{"compound": "Ti4La2O11(10-1)", "space_group": "#15", "system": "O-terminated, with O and La beneath, from the bulk band edges", "method": "DFT (r2SCAN)", "electron affinity [eV]": 3.52}
{"compound": "InAgSiSe4(001)", "space_group": "#82", "system": "terminated by a half layer of In, with 2 Se beneath, from the bulk band edges", "method": "r2SCAN+rVV10", "electron affinity [eV]": 4.61}
{"compound": "K3NbS4", "space_group": "Pnma", "system": "(001) surface, ending in S over 2 K, from the bulk band edges", "method": "hybrid DFT (HSE06)", "electron affinity [eV]": 1.22}
{"compound": "SrCa2V2O8", "space_group": "R-3", "system": "(01-12) surface, ending in O over Ca, from the bulk band edges", "method": "hybrid DFT (HSE06)", "electron affinity [eV]": 2.31}
{"compound": "YCrWO6", "space_group": "Pna21", "system": "(100) surface, ending in half a plane of O over half a plane of O, WO, Cr, O, Y, 2 O, 2 O, Y, O, Cr, WO, 2 O, 2 O and WO, from the bulk band edges", "method": "r2SCAN+U", "electron affinity [eV]": 5.06}
{"compound": "SrTiP2O8(100)", "space_group": "#12", "system": "O-terminated, with O beneath, from the bulk band edges", "method": "DFT (r2SCAN)", "electron affinity [eV]": 6.58}
{"compound": "In5As3S3", "space_group": "Pmm2", "system": "(010) surface, ending in InAs over InAs and InS, from the bulk band edges", "method": "hybrid DFT (HSE06)", "electron affinity [eV]": 4.09}
{"compound": "RhPtCa2O6(001)", "space_group": "#12", "system": "O-terminated, with Rh beneath, from the bulk band edges", "method": "hybrid DFT (HSE06)", "electron affinity [eV]": 5.27}
{"compound": "Hf3GeO8(001)", "space_group": "#121", "system": "terminated by 2 O, with HfGe beneath, from the bulk band edges", "method": "DFT (r2SCAN)", "electron affinity [eV]": 2.79}
{"compound": "CuHoS2(100)", "space_group": "#62", "system": "CuS-terminated, with Ho beneath, from the bulk band edges", "method": "DFT (r2SCAN)", "remark": "4f levels left out", "electron affinity [eV]": 4.28}
{"compound": "IrCuSiS4(101)", "space_group": "#74", "system": "Si-terminated, with Cu beneath, from the bulk band edges", "method": "DFT (r2SCAN)", "electron affinity [eV]": 3.87}
{"compound": "Ba2H3Br(10-11)", "space_group": "#164", "system": "terminated by a half layer of H, with H and Ba beneath, from the bulk band edges", "method": "hybrid DFT (HSE06)", "electron affinity [eV]": 1.28}